Compound  System  Functional  Remark  Result
O interstitial near the SiO$_{2}$/Si(001) interface (model 2)  8.2 Å into the Si from interface 2, bonded to 2 Si at charge 0  HSE  one site in one model; shallow levels aren't counted  equilibrium charge state for any Fermi level position in the Si gap 0.00 e
Si(110), with one H on each top Si atom, then modified (added HF: 0.8 per nm²)  recoil ejection of SiHF from the surface, kick along the outward normal to the group SiHF as a whole, which has 2 Si-Si bonds to the surface and whose Si lies 1.45 Å below the highest atom, 1.25 nm² cell at 0 K, one trajectory after a recoil of 6.557 eV  r2SCAN molecular dynamics  -  kinetic energy of SiHF along the surface normal at t = 10.3 fs 5.78 eV; kinetic energy of SiHF along the surface normal at t = 22.3 fs 4.04 eV; kinetic energy of SiHF along the surface normal at t = 35.8 fs 2.36 eV; kinetic energy of SiHF along the surface normal at t = 55.3 fs 0.99 eV; kinetic energy of SiHF along the surface normal at t = 86.8 fs 0.41 eV